First-principles data

alpha-quartz SiO2 [P3221], interstitial F next to interstitial H, charge +1, spin 1/2, about C1 symmetry, nucleus: O with 2 Si at 1.69 to 1.81 Å, with the most spin / DFT-HSE06 (remark: HSE06, which gave the structure, may spread the hole too far) / p-orbital spin population in the atom's PAW sphere: 0.655 electrons